crystal; space group; system; functional; remark; result
RbCa6Nb16O32; P2; -; r²SCAN; -; magnetic moment 0.00 μB/atom
Zr4TlC3Sb; R3m; -; r²SCAN; -; enthalpy of formation -0.79 eV per atom
monoclinic N3ScTi5; No. 10; -; r²SCAN; the magnetic order is undecided; magnetic moment 0.02 μB/atom
orthorhombic CuNb2Ni5(100) slab; No. 25; non-spin-polarized; r²SCAN; -; specific surface energy 2.31 J/m2
orthorhombic CuKSnTe2; No. 62; -; r2SCAN+rVV10; -; enthalpy of formation -0.48 eV per atom
hexagonal CsLiSn2; No. 194; -; r2SCAN+rVV10; -; "mass per unit volume 4.21 g/cm^3; decomposition energy ΔEd (compound minus competing phases) 34 meV per atom; crystal binding energy relative to isolated atoms 2.71 eV per atom"
Lu3AsS3; Pm-3m; -; r2SCAN+rVV10; -; magnetic moment 0.00 μB/atom
tetragonal AlGaLi2Te4; No. 82; -; HSE06+D3; -; calculated bandgap energy 2.40 eV